| formula | space group | case | method | remark | result |
|---|---|---|---|---|---|
| 4H-SiC (112̄0), clean | - | surface Si atom (bonded to 3 C, and to O of the adsorbate; level with the adsorbate-free surface's top heavy atom) beside intact adsorbed acetic acid, at a coverage of 0.93/nm² | HSE06 ΔSCF on r2SCAN+rVV10 geometries | at best metastable, as a reacted form is lower | Si 2p3/2 binding energy (referenced to the vacuum level of the adsorbate-free surface, calibrated to one measured line) 105.55 eV; Si 2p3/2 chemical shift referenced to the substrate's own Si 2p3/2 line -0.01 eV |
| all-amorphous Al₂O₃-on-InGa₃Zn₂O₈ stack | - | O atom (bonded to 2 Ga at 1.82 to 2.10 Å, 1 Zn at 2.01 Å and 1 In at 2.24 Å; 4.6 Å from the defect's centre; 4.6 Å into the amorphous InGa3Zn2O8 from the interface) at an O vacancy (charge +2; 6.5 Å into the amorphous InGa3Zn2O8 from the interface) in a stack | HSE06 ΔSCF | atoms' shifts narrowly missed their lab check; one small model of the interface; includes a wider rearrangement of the stack; atoms move off their sites | O 1s BE shift vs. the same atom without the defect 0.86 eV |
| SiCl₃ on Ni-terminated δ-Ni₂Si(100) (b < a < c setting) with 5.7 SiCl nm⁻² preadsorbed | - | cell cross-section 1.05 nm^2 | optB88-vdW//rev-vdW-DF2 | the same calculation in rev-vdW-DF2 missed its lab check on clean surfaces; the layer rearranges into a higher form than its reference, and a lower one may exist | E_form (ref. HCl(g), SiH₄(g), H₂(g)) -2.77 eV; change in E_ads with respect to the pristine surface (positive = less strongly bound) 1.27 eV |
| amorphous HfO₂ capacitor with TaN(001) electrodes and 4.8 excess O atoms per nm² | - | interstitial H (3.2 Å into the electrode from the electrode's outer plane; nearest its centre are H at 0.0 Å, Ta at 1.7 Å and Ta at 1.8 Å) in a stack | PBEsol on r2SCAN geometries | atoms' shifts narrowly missed their lab check; one small model of the interface; the stack has a lower, rebuilt form | change in initial-state N 1s binding energy caused by the defect at one atom 2.3 Å from its centre -0.18 eV; change in initial-state Ta 4f binding energy caused by the defect at one atom 2.6 Å from its centre 0.00 eV; defect-induced chemical shift of the tantalum 4f binding energy (initial state, one atom, lower-valued of 2 environments at 3.0 Å from the defect centre) -0.42 eV; defect-induced Ta 4f BE shift without final-state effects (one atom 3.0 Å from the defect center, higher signed value of the 2 site types there) -0.09 eV; change in initial-state Ta 4f binding energy caused by the defect at one atom 3.2 Å from its centre 0.11 eV; defect-induced chemical shift of the nitrogen 1s binding energy (initial state, one atom, lower-valued of 2 environments at 3.4 Å from the defect centre) -0.04 eV |
| monoclinic HfO2 | P21/c | S on O's site next to a vacancy of O, charge -1, spin 1/2, on the O site with 3 Hf at a mean 2.08 Å and the O site with 3 Hf at a mean 2.08 Å, about C1 symmetry, nucleus: S with 4 Hf at 2.37 to 3.03 Å and 1 O at 2.72 Å, part of the defect, 2.37 Å from the atom with the most spin | DD-PBE0 on HSE06 geometries | this charge is never the stable one | e²Qq/h of ³³S -6.08 MHz; Voronoi spin population of the atom 0.036 electrons |
| In-Ga-Zn oxide (amorphous, 3:1:2 metal atomic ratio) | - | O atom (bonded to 2 In and 2 Zn; 2.91 Å from the defect) at an O vacancy holding one H (charge -1; as H on metal; the missing O was bonded to 1 In and 2 Zn; nearest metals Zn at 1.8 Å, Zn at 2.0 Å, In at 2.1 Å, In at 3.3 Å and Ga at 3.4 Å) | r²SCAN | not checked against measurements; a learned potential made the glass; it may ionize in a larger cell; metals trap two of the electrons, and in HSE06 such forms are almost never as stable as charge +1; without the cell's charged background, about 0.2 eV higher per unit of positive charge; with the core hole its sign may differ | initial-state ΔBE(O 1s) vs. the O mean in the defect-free film -0.01 eV; initial-state O 1s core-level binding energy shift relative to the same atom in the defect-free structure 0.03 eV |
| reaction of TaBr₂F₃ with HF to form TaBrF₄ and HBr in the gas phase | - | - | transition-state theory with Eckart tunneling on r2SCAN-D4//ωB97X-D3(BJ) | the same calculation in ωB97M-V missed its lab check on rates; overstated, as the saddle lies below the reactants | log10 k_HPL at 100 °C (k in cm³/molecule/s) -10.3; log10 k_HPL at 200 °C (k in cm³/molecule/s) -10.9; log10 k_HPL at 300 °C (k in cm³/molecule/s) -11.2; log10 k_HPL at 400 °C (k in cm³/molecule/s) -11.5 |
| amorphous InGaZnO4 (cooled at 3 K/ps) | - | O atom (bonded to 1 In, 1 Ga and 2 Zn; 3.61 Å from the defect) at an O vacancy holding one H (charge -1; as H on metal; the missing O was bonded to 3 Ga; nearest metals Ga at 1.7 Å, Ga at 2.0 Å, Ga at 2.2 Å, Ga at 3.0 Å and Zn at 3.3 Å) | r²SCAN | not checked against measurements; a learned potential made the glass; metals trap two of the electrons, and in HSE06 such forms are almost never as stable as charge +1; without the cell's charged background, about 0.2 eV higher per unit of positive charge; with the core hole its sign may differ | initial-state ΔBE(O 1s) vs. the O mean in the defect-free film 0.04 eV; initial-state O 1s core-level binding energy shift relative to the same atom in the defect-free structure -0.22 eV |
| clean Re(0001) | - | ordered monolayer of the phosphonic acid C6H7O3P (R-PO(OH)2 → RPO3H* + ½ H2, R = phenyl) | optB88-vdW on rev-vdW-DF2 geometries | this kind of calculation missed its lab check | packing density with the lowest energy per molecule among 3.81, 4.36 and 5.08 5.08 molecules/nm² |
| amorphous In-Ga oxide (In:Ga = 1:5) | - | Ga atom (bonded to 5 O at 1.89 to 2.07 Å), defect-free, quenched sample 7 | r2SCAN with semicore states | such values missed their lab check; a learned potential made the glass; the sign means little, as η is near 1 | ⁷¹Ga quadrupole coupling C_Q (eQV_zz/h) -11.8 MHz |
| clean Ti(0001) | - | ordered monolayer of the amine C12H27N (R-NH2 → RNH2*, R = dodecyl), 3.85 molecules/nm², 2 per cell | BEEF-vdW on rev-vdW-DF2 geometries | not checked against measurements; r2SCAN+rVV10's magnetism here may be an artefact; without spin, though the layer may be magnetic | average reaction energy per adsorbate (uncoated surface and gas as reference, negative = favourable) -1.62 eV |
| C | Fd-3m | Pt on C's site, charge -2, spin 1, about C3v symmetry, nucleus: C with 4 C at 1.51 to 1.55 Å, 4.01 Å from the atom with the most spin, mean of 3 alike | DD-PBE0 on HSE06 geometries | the ground state is unsure | isotropic ¹³C hyperfine coupling constant 9.46 MHz; ¹³C anisotropic hyperfine parameter b (A∥ = a + 2b) 0.83 MHz; Voronoi spin population of the atom 0.014 electrons |
| gaseous SbCl3(thf) | - | name: trichloro(tetrahydrofuran)antimony | binary-encounter-Bethe (BEB) theory on G0W0 levels//ωB97X-D3(BJ) | this method missed its lab check | total electron ionization (EI) cross-section maximum 27.4 Å² |
| monoclinic gallia | - | beryllium–zirconium complex (Be_Ga–Zr_Ga), charge 0, on the Ga site with 4 O at 1.84 to 1.87 Å and the Ga site with 6 O at 1.94 to 2.08 Å, atom: O with 1 Be at 1.74 Å, 1 Ga at 1.97 Å and 1 Zr at 1.97 Å, 1.7 Å from the defect | HSE06 ΔSCF on r2SCAN geometries | such values missed their lab check | oxygen 1s core-electron binding energy minus its value at the same site in the defect-free lattice -0.29 eV; O 1s XPS chemical shift vs. the mean of all oxygen sites in the defect-free crystal -0.52 eV |
| bare Si(111)-2×2 with adatoms | - | band of the bend of SiH bonded to three Si (2 modes per cell) at the reacting site after the step SiH2Cl2(g) → SiHCl2* + H* (at an adatom and the nearest rest atom (bare Si and bare Si)), supercell cross-section 1.5 nm² | PBEsol | the product may have lower forms | harmonic freq. (intensity-weighted avg.) 589 cm^-1 |
| the reaction WO2Cl2(g) + H2(g) → W(s) + O2(g) + 2 HCl(g) | - | - | ωB97M(2) with measured sublimation enthalpies | the same calculation in ωB97M-V missed its lab check | ΔH_rxn(298 K) 5.70 eV |
| HCHO* → HCO* + H* on Rh(111) at a MeCp precoverage of 1.9 nm⁻² | - | cell cross-section 1.57 nm^2 | rev-vdW-DF2 | this method missed its lab check on clean surfaces' barriers; the clean surface's cell may differ in width | ΔETS relative to the clean surface (gas-phase reference for both) -0.03 eV |
| aqueous Zr(OH)₃-OZr(OH)₃ + HF reaction (Zr–O cleavage, ZrO₂ cluster model) | - | pathway with the entering group first bound to the metal, at 1 M etchant with 6 more explicit waters | LC-ωPBE-D3(BJ)/SMD//B3LYP-D4 | this method missed its lab check; includes the metal's uptake of water; the metal may hold too few waters; forms with a further bridge, which can be much lower, were left out | reactant-complex free energy at 25 °C, referenced to the free reactants -105.2 kJ/mol; Gibbs free energy of the first transition state (Zr-F bond formation) relative to the separated reactants at 25 °C -71.6 kJ/mol; ΔG of the first intermediate (bond unbroken, new non-aqua ligand on the metal) vs. separated reactants at 25 °C -128.7 kJ/mol; G_rel of the 2nd TS (2 H transfers, T = 25 °C, zero at isolated reactants) -105.8 kJ/mol; Gibbs free energy of the second intermediate (bond intact, new non-water ligand on the metal) relative to the separated reactants at 25 °C -134.1 kJ/mol; Gibbs free energy of TS3 (2 H transfers) relative to the separated reactants at 25 °C -91.2 kJ/mol |
| rutile titania | - | cobalt substitutional on titanium, charge 0, spin 1/2, about C1 symmetry, nucleus: O with 1 Co at 1.85 Å and 2 Ti at 1.96 to 2.06 Å, 1.85 Å from the atom with the most spin | HSE06 | a lower, rearranged state exists | oxygen-17 hyperfine interaction tensor eigenvalue closest to zero 5.33 MHz; oxygen-17 hyperfine interaction tensor eigenvalue with the middle absolute value 22.3 MHz; largest-magnitude principal value of the ¹⁷O hyperfine tensor -30.5 MHz; core-polarisation term of the isotropic ¹⁷O HFCC 4.13 MHz |
| (1̄11) surface of HfF₄ | - | reaction Hf(OCH3)2* + F* + Si(CH3)3(OCH3)(g) → Hf(OCH3)3* + SiF(CH3)3(g) at a top Hf atom (originally bonded to 6 F), 1.78 nm^2 surface supercell | RPBE//r2SCAN+rVV10 | not checked against measurements; a state may be metastable | ΔE_uptake of the ligand -0.17 eV |
| hafnium mononitride | Fm3̄m | Br bound to the N vacancy, Br neighbouring 6 Hf and 12 N, vacancy creation included, Br from HBr precursor giving off H₂, N removed to its elemental phase | RPBE on rescaled r2SCAN geometries | not checked against measurements | E_sol (no ZPE) 7.66 eV; solution energy E_sol with r²SCAN ZPE 7.68 eV |
| In-Ga-Zn oxide (amorphous, 1:4:1 metal atomic ratio) | - | Ga atom (neighbours O at 1.83, 1.88 and 1.96 Å; H at 1.54 Å; nearest metal Ga at 2.81 Å; 1.54 Å from the defect) at interstitial H (charge -1; as H on metal; nearest metals Ga at 1.5 Å, Ga at 2.6 Å, Ga at 2.6 Å, In at 2.9 Å and Zn at 3.2 Å) | HSE06 ΔSCF on r2SCAN geometries | not checked against measurements; a learned potential made the glass; usually not the lowest form at this charge; includes a lasting rearrangement of the glass; without the cell's charged background, about 0.2 eV higher per unit of positive charge | XPS chemical shift ΔEb of the Ga 2p level relative to its mean in the defect-free film -0.09 eV |
| amorphous In-Ga oxide (In:Ga = 2:1) | - | O atom (bonded to 2 In and 2 Ga at 1.91 to 2.30 Å), defect-free, quenched sample 8 | LAK on r2SCAN geometries | such values missed their lab check; a learned potential made the glass | ¹⁷O QCC (C_Q) 3.17 MHz |
| wurtzite AlN | P63mc | Fe on Al's site, charge 0, spin 5/2, about C3v symmetry, nucleus: N with 3 Al at 1.88 to 1.89 Å and 1 Fe at 1.95 Å, 1.95 Å from the atom with the most spin, mean of 3 alike | DD-PBE0 on HSE06 geometries | - | isotropic part of the nitrogen-14 hyperfine tensor 3.69 MHz; dipolar hyperfine coupling T of ¹⁴N (A∥ = A_iso + 2T) 0.88 MHz; e²Qq/h (¹⁴N) 0.24 MHz; Voronoi spin population of the atom 0.172 electrons |